Computed values

At the hybrid DFT (HSE06) level, Te on Se's site beside a vacancy of Se in the same plane in free-standing monolayer 2H-WSe2 (remark: not checked against measurements) shows a formation energy when neutral (from solid Te and solid Se) of 3.72 eV.